[LDA] (10-10) rhombohedral RhCo2NiAl4 surface [R-3m], film 5.9 angstroms in thickness: net magnetization = 0.00 μB per atom
[PBEsol] Y6Ru5Ag, (001) film, about 7 Å thick ({110} on the underlying cubic axes), with Fe for the outermost Ru: net magnetization = 0.58 μB per atom